Formula; Space group; Method; Result
HfMoAl₆; #123; r2SCAN; "electrons per atom (filled shells, Hf 5d) 3.7; band centre from the Fermi level (filled shells, Hf 5d) -2.39 eV; electrons per atom (filled shells, Mo 4d) 5.7; band centre from the Fermi level (filled shells, Mo 4d) -2.67 eV; electrons per atom (filled shells, Al 3p) 2.1; band centre from the Fermi level (filled shells, Al 3p) -4.14 eV"
L21 Ni₂VAl; -; r2SCAN; "electrons per atom (filled shells, Ni 3d) 8.9; band centre from the Fermi level (filled shells, Ni 3d) -2.44 eV; electrons per atom (filled shells, V 3d) 3.9; band centre from the Fermi level (filled shells, V 3d) -2.42 eV; electrons per atom (filled shells, Al 3p) 2.7; band centre from the Fermi level (filled shells, Al 3p) -3.85 eV"
VCr₂Mn; #139; r2SCAN; "electrons per atom (filled shells, V 3d) 3.9; band centre from the Fermi level (filled shells, V 3d) -1.62 eV; electrons per atom (filled shells, Cr 3d) 5.1; band centre from the Fermi level (filled shells, Cr 3d) -2.16 eV; electrons per atom (filled shells, Mn 3d) 5.7; band centre from the Fermi level (filled shells, Mn 3d) -2.67 eV"
Ba2FeS3; Pnma; r2SCAN+rVV10; "electrons per atom (filled shells, Ba 5p) 6.0; band centre from the valence band top (filled shells, Ba 5p) -13.14 eV; electrons per atom (filled shells, Fe 3d) 6.4; band centre from the valence band top (filled shells, Fe 3d) -3.27 eV; electrons per atom (filled shells, S 3p) 5.3; band centre from the valence band top (filled shells, S 3p) -3.02 eV"
La₄Rh₃Pd; #25; r2SCAN; "electrons per atom (filled shells, Pd 4d) 9.2; band centre from the Fermi level (filled shells, Pd 4d) -3.54 eV"
Rb₅As₂Br₂; #64; r2SCAN+rVV10; "electrons per atom (filled shells, Rb 4p) 6.0; band centre from the valence band top (filled shells, Rb 4p) -12.40 eV; electrons per atom (filled shells, As 4s) 1.7; band centre from the valence band top (filled shells, As 4s) -9.73 eV; electrons per atom (filled shells, As 4p) 4.2; band centre from the valence band top (filled shells, As 4p) -1.67 eV"
YAuIn₃; #107; r2SCAN; "electrons per atom (filled shells, Y 4d) 1.9; band centre from the Fermi level (filled shells, Y 4d) -2.35 eV; electrons per atom (filled shells, Au 5d) 9.5; band centre from the Fermi level (filled shells, Au 5d) -5.52 eV; electrons per atom (filled shells, In 5s) 1.1; band centre from the Fermi level (filled shells, In 5s) -6.28 eV"
ZrNi₄Si₂; #136; r2SCAN; "electrons per atom (filled shells, Zr 4d) 3.2; band centre from the Fermi level (filled shells, Zr 4d) -2.75 eV; electrons per atom (filled shells, Ni 3d) 8.9; band centre from the Fermi level (filled shells, Ni 3d) -2.27 eV; electrons per atom (filled shells, Si 3p) 3.1; band centre from the Fermi level (filled shells, Si 3p) -4.15 eV"